Simulation summary

AlSnF₅ (P2₁) by r²SCAN => calculated density 4.27 g/cc, decomposition energy ΔE_d (compound minus competing phases) 15 meV/atom, cohesive energy 4.83 eV per atom
La₈Mg₂P₃S₆ (R3̄m) by r2SCAN+rVV10 => calculated density 5.12 g/cc, decomposition energy ΔE_d (compound minus competing phases) 28 meV/atom, cohesive energy 5.57 eV per atom, DOS at E_F 0.44 per eV per atom
CsZnTh₂SbTe₄ (I4/mcm) by r²SCAN => calculated density 7.06 g/cc, decomposition energy ΔE_d (compound minus competing phases) 130 meV/atom, cohesive energy 3.93 eV per atom, DOS at E_F 0.25 per eV per atom
V₂Fe₄GeSi (R3̄m) by r²SCAN => calculated density 7.68 g/cc, decomposition energy ΔE_d (compound minus competing phases) 35 meV/atom, cohesive energy 4.82 eV per atom, DOS at E_F 0.35 per eV per atom